[DFT-r2SCAN] Nb3 Pt4 Sn4 (space group Pmm2): formation energy per atom = -0.53 eV/atom
[DFT-HSE06] InGa3O6 (space group R3): formation energy per atom = -1.82 eV/atom